Formula	Symmetry	Case	measured	Theory	Remark	Result
tetragonal NbTiMo	I4mm, No. 107	-	-	SevenNet-l3i5 (machine-learned potential)	-	lowest ω<sub>opt</sub>(Γ) (< 0 if imaginary) 145.1 cm-1
alpha-BeSO<sub>4</sub>	-	+1.2% biaxial strain in the (001) plane	-	DFT (PBEsol)	-	incompressibility 31 GPa
Heusler TiRu<sub>2</sub>Al	-	-	-	DFT (LDA)	-	atomic volume 13.4 Å³ per atom
ZB InP	-	+2.4% uniaxial strain along [111]	unstrained InP (F-43m): hole mass = 0.4 m_e (averaged)	DFT (PBE)	-	orientationally averaged effective hole mass (harmonic average) 0.076 m0; E<sub>strained</sub> − E<sub>unstrained</sub> 4.719 meV/atom; uniaxial tensile stress (negative in compression) 2.396 GPa
LuAg2	I4/mmm	-	-	PET-OMAD-S (machine-learned potential)	-	incompressibility 89 GPa
tetragonal ordered Mg<sub>0.5</sub>Cd<sub>0.5</sub>S	P-4m2, No. 115	-	-	TPSS	-	calculated electronic band gap 2.34 eV
Ca3Ag	Pm-3m	-	-	DFT (PBEsol)	-	highest Γ-point phonon frequency of the simulation cell 223.9 cm-1
cubic AlAs	F-43m, No. 216	on the lattice of AlP	unstrained AlAs (zincblende, F-43m): smallest direct gap = 2.95 eV (300 K)	HSE06@PBE	-	calculated lowest direct bandgap 3.793 eV
trigonal InAl<sub>2</sub>N<sub>3</sub>	P3m1, No. 156	+3% biaxial strain in the (0001) plane	-	DFT (PBEsol)	-	(0001) out-of-plane strain -1.375 %
Zr2InN	P63/mmc	-	-	PET-MAD-S 1.6 (machine-learned potential)	-	atomic volume 17.6 Å³ per atom
body-centered cubic V	-	+1.5% biaxial strain in the (110) plane, other dimensions held	unstrained V (Im-3m): plasma energy = 5.29 eV (from infrared Drude fit, optical)	DFT (PBEsol)	-	density of states within about 0.2 eV of the Fermi energy 1.760 states/eV per atom; mean carrier speed at the Fermi energy 3.960 10⁵ m/s; Drude plasma energy ħω_p averaged over directions 8.161 eV; product of resistivity and electron mean free path, averaged over directions 3.479 10⁻¹⁶ Ω m²; E<sub>strained</sub> − E<sub>unstrained</sub> 7.470 meV/atom; mean in-plane normal stress in the tension-positive convention 5.904 GPa
PdNiSi4	P4/mmm	on the lattice of CoNiSi4	-	DFT (PBEsol)	-	average nearest-neighbor distance 2.276 Å; mean Pd-site bond distance (CN = 8) 2.362 Å
trigonal BeCdSSe	P3m1, No. 156	-0.75% biaxial strain in the (0001) plane	-	GLLB-SC	-	average electron effective mass 0.20 m0
tetragonal HgPbF<sub>4</sub>	P4/mmm, No. 123	-	-	DFT (PBEsol)	-	atomic volume 15.5 Å³ per atom
rhombohedral InAlO<sub>3</sub>	R3m, No. 160	-	-	DFT (PBEsol)	-	lowest ω<sub>opt</sub>(Γ) (< 0 if imaginary) 179.3 cm-1; average lattice thermal conductivity at 300 K 26.69 W/(m·K); κ<sub>lat</sub> ⊥ c at 300 K 28.76 W/(m·K); κ<sub>L</sub> along the c axis at 300 K 22.55 W/(m·K); isotopically pure lattice thermal conductivity κ<sub>pure</sub> at 300 K, averaged over x, y and z 26.73 W/(m·K); mean electronic dielectric constant ε<sub>∞</sub> 4.011
trigonal RuNbN<sub>2</sub>	P-3m1, No. 164	-	-	PET-MAD-S 1.6 (machine-learned potential)	-	lowest ω<sub>opt</sub>(Γ) (< 0 if imaginary) -169.1 cm-1
wurtzite GeC	P63mc	+2% biaxial strain in the (0001) plane, other dimensions held	-	PBEsol+D3(BJ)	-	calculated lowest direct bandgap 2.610 eV
hexagonal Li<sub>7</sub>Zn	P-6m2, No. 187	-	-	PET-OMAD-S (machine-learned potential)	-	incompressibility 17 GPa
fluorite-type PtAl2	Fm-3m	-	-	WC	-	density of states within about 0.2 eV of the Fermi energy 0.392 states/eV per atom; mean carrier speed at the Fermi energy 9.925 10⁵ m/s
wolframite-type ScTaO<sub>4</sub>	P2/c, No. 13	-	-	DFT (PBEsol)	-	atomic volume 11.6 Å³ per atom
cubic Cu<sub>3</sub>AgI<sub>4</sub>	P-43m, No. 215	-	-	DFT (PBE)	-	atomic volume 30.4 Å³ per atom
trigonal IrRhCu<sub>2</sub>	P3m1, No. 156	-	-	DFT (r2SCAN)	-	lowest ω<sub>opt</sub>(Γ) (< 0 if imaginary) 79.20 cm-1
rock salt CaTe	Fm-3m, No. 225	at 6 GPa	-	GW (G0W0@PBE)	-	calculated lowest direct bandgap 3.625 eV
trigonal TiRhAl<sub>2</sub>	P3m1, No. 156	-	-	DFT (PBEsol)	doubtful	phonon-limited basal-plane resistivity at 300 K 87.40 μΩ·cm; c-axis ρ<sub>e</sub>-ph at 300 K 166.6 μΩ·cm; λ<sub>e</sub>-ph 1.223; electronic mean free path ℓ at 300 K 1.182 nm
K	Im-3m	-	plasma energy = 3.94 eV (from optical plasma edge, core polarisation neglected)	DFT (LDA)	-	density of states within about 0.2 eV of the Fermi energy 0.663 states/eV per atom; mean carrier speed at the Fermi energy 8.673 10⁵ m/s; Drude plasma energy ħω_p averaged over directions 4.702 eV; product of resistivity and electron mean free path, averaged over directions 19.14 10⁻¹⁶ Ω m²
CuAu-ordered In<sub>0.5</sub>Ga<sub>0.5</sub>P	P-4m2, No. 115	+1% biaxial strain in the (001) plane	-	DFT (PBE)	-	orientationally averaged effective hole mass (harmonic average) 0.167 m0
B2AsSb	P-4m2	-2.25% biaxial strain in the (001) plane	-	DFT (PBEsol)	-	E<sub>strained</sub> − E<sub>unstrained</sub> 13.36 meV/atom; mean in-plane normal stress in the tension-positive convention -6.208 GPa
K4BrF3	Pm-3m	-	-	DFT (PBEsol)	-	transverse elastic wave velocity in the polycrystal 2.267 km/s; Debye temperature (elastic) 258.5 K
antifluorite Li<sub>2</sub>Se	-	-	-	LDA+SOC	-	orientationally averaged effective hole mass (harmonic average) 0.523 m0
cubic GaIn<sub>2</sub>	Fm-3m, No. 225	-	-	DFT (PBE)	-	density of states within about 0.2 eV of the Fermi energy 0.553 states/eV per atom
GaBP2	P-4m2	at 3 GPa	-	GW (G0W0@PBE)	-	calculated lowest direct bandgap 1.383 eV
B2 ScAg	-	-	-	DFT (PBE)	-	density of states within about 0.2 eV of the Fermi energy 0.871 states/eV per atom; mean carrier speed at the Fermi energy 4.291 10⁵ m/s